First-principles data

## solid Hf(C6H10NO)2(NEt2)2 (C6H10NO has SMILES CN=C(C)C=C(C)[O-]), molecular crystal, space group C2/c, 2 formula units per primitive cell, hypothetical packing copied from the Zr analogue
r2SCAN-D4//rev-vdW-DF2 results
remark: the same calculation in rev-vdW-DF2 missed its lab check on differences between like compounds
sublimation enthalpy at 298 K: 116.9 kJ/mol